Crystal  Space group  Case  Functional  Remark  Result
gaseous SiH3(CH2SiMe3)⁺  -  doublet, cation of: (trimethylsilylmethyl)silane  ωB97X-D3(BJ)  -  largest H-Si-H angle (at the central atom) 114 degrees
unsupported 6-cation-layer (001) slab cleaved from ferroelectric o-HfO$_{2}$ (Pca21)  -  polar axis c, with 1 × (O²⁻ added on the positive face and O²⁻ taken off on the negative face) per 26 Å² cell, faces named by its polarization as cut  r2SCAN+rVV10  not checked against measurements; the film left that phase as it relaxed, and what it became depends on the search  Δd_1,2/d$_{bulk}$ (cation layers counted from the positive-polarization face) 4.6 %; Δd_2,3/d$_{bulk}$ (cation layers counted from the positive-polarization face) 4.1 %; Δd_3,4/d$_{bulk}$ (cation layers counted from the positive-polarization face) 3.8 %; Δd_4,5/d$_{bulk}$ (cation layers counted from the positive-polarization face) 4.1 %; Δd_5,6/d$_{bulk}$ (cation layers counted from the positive-polarization face) 4.6 %
outward diffusion of O at the Co/Si-terminated CoSi(100) surface  -  1.3 O atoms/nm², from its most stable site up to 2.15 Å deep to that on the surface  RPBE + harmonic transition-state theory on rescaled rev-vdW-DF2 geometries and vibrations  not checked against measurements  log₁₀(k/s⁻¹) at 200 °C 10.2; log₁₀(k/s⁻¹) at 300 °C 10.7; log₁₀(k/s⁻¹) at 400 °C 11.0
aqueous half-reaction [SnCl2(H2O)4]²⁺ + 2 e⁻ ⇌ [SnCl2(H2O)2] + 2 H2O  -  -  LC-ωPBE-D3(BJ)/SMD//B3LYP-D4 with no outer waters and a literature proton hydration energy  the same calculation in ωB97M-V/SMD missed its lab check; the method's mean absolute error on like measurements is 0.44 V  standard reduction potential E° versus the standard hydrogen electrode 0.70 V
the gas-phase dissociative ionization e⁻ + Zr(MeCp)2 → Zr(MeCp) + MeCp⁺ + 2 e⁻  -  -  r2SCAN-D4//ωB97X-D3(BJ)  not checked against measurements; a ground state's spin is unsure  reaction threshold energy from thermochemistry at 0 K 12.35 eV
one Ru atom filling a single Al vacancy 4.2 Å beneath the Al/Ni-terminated (110) facet of NiAl  -  -  BEEF-vdW on rescaled rev-vdW-DF2 geometries  the same calculation in rev-vdW-DF2 missed its lab check on pure metals  substitution energy of Ru for Al relative to bulk Ru and bulk Al 1.99 eV
β-Si3N4  P63/m  C on N's site next to Ge on Si's site, charge 0, spin 1/2, on the N site with 3 Si at a mean 1.73 Å, about Cs symmetry  DD-PBE0 on HSE06 geometries  -  spin population summed over all C atoms 0.74 electrons; spin population summed over all Ge atoms 0.01 electrons; spin population summed over all N atoms 0.21 electrons; spin population summed over all Si atoms 0.04 electrons
TiN  Fm-3m  under a constant hydrostatic pressure of 4 GPa, in tension along [111], other stresses relaxed, stress and strain counted from the hydrostatic state  PBEsol  past the first instability in r2SCAN  true tensile stress at 47.5% strain 111.1 GPa
a-In–Ga–Zn–O with cation ratio In:Ga:Zn = 1:3:6  -  O atom (bonded to 2 In, 1 Ga and 1 Zn; 3.16 Å from the defect) at an O vacancy holding one H (charge -1; as H on metal; the missing O was bonded to 1 In, 2 Ga and 1 Zn; nearest metals Ga at 1.7 Å, Ga at 1.7 Å, Zn at 1.9 Å, In at 2.6 Å and Ga at 3.2 Å)  HSE06 on r2SCAN geometries  such values missed their lab check; a learned potential made the glass; metals trap two of the electrons, and in HSE06 such forms are almost never as stable as charge +1  ¹⁷O quadrupole coupling constant (C_Q) 1.95 MHz
bilayer MoSSe with the S–S interface (Se–Mo–S/S–Mo–Se) and AbA BcB stacking  -  sites lettered from the bottom, anions in capitals, doped by two symmetric gates, carriers at 300 K, atoms held fixed  r2SCAN+rVV10  not checked against measurements; rough if the carriers fill a light pocket  E$_{F}$ relative to the VBM (p$_{s}$ = 3×10¹³ cm⁻²) -81 meV; E$_{F}$ relative to the VBM (p$_{s}$ = 1×10¹³ cm⁻²) -15 meV; E$_{F}$ relative to the VBM (p$_{s}$ = 0.3×10¹³ cm⁻²) 26 meV; height of the Fermi level above the bottom of the conduction band at 0.3×10¹³ electrons per square centimeter -38 meV; height of the Fermi level above the bottom of the conduction band at 1×10¹³ electrons per square centimeter -8 meV; height of the Fermi level above the bottom of the conduction band at 3×10¹³ electrons per square centimeter 22 meV
InMe3 adsorbed on amorphous Al2O3 with 7.2 F per nm²  -  coverage 0.90 per nm², reacted: split into InC2H6 (on F) and CH3 (on Al), 1 In-C bond opened  rev-vdW-DF2//r2SCAN+rVV10  not checked against measurements; one small patch, and a learned potential made the glass; the surface is metastable, as it has a lower form; other products may be lower  reaction energy for chemisorption from the gas, with reaction at the surface (negative = exothermic) -1.68 eV
α-cristobalite SiO2(101) with 4.9 Si-H per nm²  -  etch step (*O)3SiH + HF(g) + HF(g) → (*O)2SiHF + *OH + HF(g) (HF breaking the Si-O back bond, with a second HF as the proton's relay), 1.63 nm² cell  HSE06-D3(BJ)//r2SCAN+rVV10  not checked against measurements; a better way to the gas may need less  energy required to desorb the volatile reaction product 0.33 eV
gas-phase reaction Ge(OiPr)2 → Ge(OiPr) + OiPr  -  -  a collision-limit estimate on ωB97M(2)//PBE0-D3(BJ)  not checked against measurements  common logarithm of an upper bound on the high-pressure-limit rate constant in s⁻¹ at 200 °C -24.5; common logarithm of an upper bound on the high-pressure-limit rate constant in s⁻¹ at 300 °C -16.8; common logarithm of an upper bound on the high-pressure-limit rate constant in s⁻¹ at 400 °C -11.3
H_i in a-InGaZnO$_{4}$ (quench rate 270 K/ps)  -  mean over O sites bonded to 2 In + 1 Ga  r2SCAN  a learned potential made the glass; not checked against measurements  energy referenced to the average over O sites, charge +1 0.00 eV
TiO$_{2}$ (anatase, 16 f.u.) with 2 of the Ti sites occupied by Al and 1 of the O sites vacant  -  one quasi-random cell, stress-free  LDA  the same calculation in r2SCAN+rVV10 missed its lab check; these methods wrongly put other TiO2 phases below rutile  total energy referenced to the rutile polymorph 14.6 meV per formula unit
an isolated pair of neutral Cd and Sn atoms  -  lowest electronic state found, relative to the separate atoms  scalar-relativistic MP2  not checked against measurements  interatomic potential energy U(r) at r = 2.6 Å -0.261 eV